| compound | space group | theory | remark | top zone-centre optical mode [cm^-1] |
|---|---|---|---|---|
| Ca4Pd4LiZn intermetallic | No. 12 | r2SCAN meta-GGA | without LO-TO splitting | 368 |
| B2 ScPt | No. 221 | GGA-PBEsol | without LO-TO splitting | 169 |